## Ru_Co at the Si-terminated CoSi₂(111)/N-terminated WC-type TaN(0001) coincidence interface, area per solute 0.86 nm², supercell with 7:12 surface cells, rotation angle 10.9°, in-plane strains in TaN of -2.2% and -2.2%
r²SCAN results
remark: this method missed its lab check; an idealized interface, with no sites tried inside the TaN; a lower structure may exist; the clean interface may be only metastable; the conductor would break within itself first; the fracture surfaces are metastable
Rice-Wang change in the work of separation per solute atom (negative if embrittling) (solute on the CoSi2 fracture surface): 0.61 eV
change in the work of separation per area (solute on the CoSi2 fracture surface): 0.11 J/m²

## Sb impurity at the fcc-Cu Σ13(320)[001] STGB, area per solute atom of 0.69 nm²
PBEsol results
remark: only its sign in r2SCAN was checked against measurements
Rice-Wang change in the work of separation per solute atom (negative if embrittling) (solute at its most stable site on either fracture surface): -1.16 eV

## Ru substituting for Co at the Σ3 (112)[1-10] symmetric tilt grain boundary in fluorite CoSi2, one solute atom per 1.04 nm²
r²SCAN results
remark: not checked against measurements; the fracture surfaces are metastable
Rice-Wang change in the work of separation per solute atom (negative if embrittling) (solute left where the cleavage finds it): 0.51 eV
change in the work of separation per area (solute left where the cleavage finds it): 0.08 J/m²
free-surface segregation energy from a substitutional site in bulk CoSi2 (negative if bound) (solute left where the cleavage finds it): -0.51 eV

## Cr at the Cu(111)/TiN(111) coincidence interface with Ti-terminated TiN, area per solute 0.66 nm², supercell with 4:3 surface cells, rotation angle 30°, in-plane strains in TiN of -2.4% and -2.4%
PBEsol results
remark: the same calculation in r2SCAN missed its lab check; an idealized interface, with no sites tried inside the TiN; the conductor would break within itself first
Rice-Wang change in the work of separation per solute atom (negative if embrittling) (solute on the Cu fracture surface): 0.28 eV